Simulation summary

## clinoenstatite-type MgGeO<sub>3</sub>, (001) surface, 10.3-Å-thick slab
DFT-PBEsol results
remark: doubtful: it includes the strain energy of another functional's geometry
E<sub>surf</sub>: 1.26 J m⁻²

## delta-TiH<sub>2</sub> [No. 225], (111) surface, 5.1-Å-thick slab
optB88-vdW results
E<sub>surf</sub>: 1.47 J m⁻²

## Zr2Ni [I4/mcm], (101) surface, 4.0 Å film
DFT-r2SCAN results
E<sub>surf</sub>: 1.81 J m⁻²

## Co2NiSi6 [P-3m1], (11-20) surface, 7.6 Å film
PET-OMat-S (machine-learned potential) results
E<sub>surf</sub>: 1.53 J m⁻²